SrTiO₃ (perovskite, 4 f.u. cell, 1 La in place of Sr, 1 Al in place of Ti), lowest arrangement found, (001) film clamped to the lattice of SrRuO3, space group P1, pseudocubic axes a ≤ b, single domain at 0 K and fixed strain | PBEsol (remark: the same calculation in r2SCAN+rVV10 missed its lab check; a very soft mode makes the permittivity uncertain normal to the film; for one orientation of the dopants; the cell is polar, so this may be a frozen ferroelectric's response; omits the quantum motion that keeps real SrTiO3 non-polar) | mean static permittivity 280 | static permittivity normal to the film 63.5 | static permittivity along a 163 | static permittivity along b 610 | static permittivity along c 63.4
the gas-phase reaction WCl5 + SiH(NH2)3 → WHCl4 + SiCl(NH2)3, second reactant: a molecular model of a hydride on nitride; surface modeled: silicon nitride | transition-state theory with Eckart tunneling on ωB97M-V//ωB97X-D3(BJ) (remark: not checked against measurements; another of the model's groups binds in the highest saddle, which may lie too low; overstated, as the saddle lies below the reactants; strong spin-orbit coupling is left out) | log10 of the reaction probability per collision (100 °C, high-pressure limit) -8.3 | log10 of the reaction probability per collision (200 °C, high-pressure limit) -8.1 | log10 of the reaction probability per collision (300 °C, high-pressure limit) -7.9 | log10 of the reaction probability per collision (400 °C, high-pressure limit) -7.8